Computed values

* GeSn₂Zn₃O₆ [P4mm, #99], pressure: 1 GPa: r2SCAN+rVV10 average electron effective mass 0.63 m0
* SrPdAs₂O₆ [R3m, #160]: PBEsol wavenumber of the lowest-lying optical phonon at the Brillouin zone centre (negative if imaginary) 10.95 cm-1